According to the Wannier-Mott model (on r2SCAN's masses and permittivity), cubic perovskite lithium barium hydride has a Wannier–Mott exciton Rydberg energy Ry* of 0.152 eV and an effective Bohr radius of the Mott-Wannier exciton of 10.6 Å.
At the the Wannier-Mott model (on r2SCAN's masses and permittivity) level, Na2BaH3I in I4mm shows a Wannier–Mott exciton Rydberg energy Ry* of 0.580 eV and an effective Bohr radius of the Mott-Wannier exciton of 3.6 Å.
At the the Wannier-Mott model (on r2SCAN's masses and permittivity) level, KNa2Sb in Fm-3m shows a Wannier–Mott exciton Rydberg energy Ry* of 0.029 eV and an effective Bohr radius of the Mott-Wannier exciton of 37.2 Å.
At the the Wannier-Mott model (on r2SCAN's masses and permittivity) level, AsOBr in P21 shows a Wannier–Mott exciton Rydberg energy Ry* of 0.220 eV and an effective Bohr radius of the Mott-Wannier exciton of 8.1 Å.
At the the Wannier-Mott model (on r2SCAN's masses and permittivity) level, GaSe (gallium selenide) in C2/m shows a Wannier–Mott exciton Rydberg energy Ry* of 0.084 eV and an effective Bohr radius of the Mott-Wannier exciton of 13.7 Å.
According to the Wannier-Mott model (on r2SCAN's masses and permittivity), TlF-I in P4/nmm has a Wannier–Mott exciton Rydberg energy Ry* of 0.218 eV and an effective Bohr radius of the Mott-Wannier exciton of 8.1 Å.
At the the Wannier-Mott model (on r2SCAN's masses and permittivity) level, HgCd2Br6 in P-31m shows a Wannier–Mott exciton Rydberg energy Ry* of 0.232 eV and an effective Bohr radius of the Mott-Wannier exciton of 7.4 Å.
At the the Wannier-Mott model (on r2SCAN's masses and permittivity) level, 2H-molybdenum diselenide in P63/mmc shows a Wannier–Mott exciton Rydberg energy Ry* of 0.042 eV and an effective Bohr radius of the Mott-Wannier exciton of 13.9 Å.
At the the Wannier-Mott model (on r2SCAN's masses and permittivity) level, BaCN2 in Pnnm shows a Wannier–Mott exciton Rydberg energy Ry* of 0.745 eV and an effective Bohr radius of the Mott-Wannier exciton of 3.1 Å.